Computed values

DD-PBE0 on HSE06 geometries run on wurtzite ZnO, complex formed by a Na atom occupying a Zn lattice site and a Na atom occupying a Zn lattice site, charge -1, spin 1/2, about Cs symmetry, nucleus: Zn with 4 O at 1.94 to 1.98 Å, 1.98 Å from the atom with the most spin, mean of 2 alike (remark: the isotropic part lacks core polarization) finished: isotropic hyperfine coupling constant of ⁶⁷Zn = -17.0 MHz, b(⁶⁷Zn) (hyperfine convention A∥ = a + 2b) = -1.88 MHz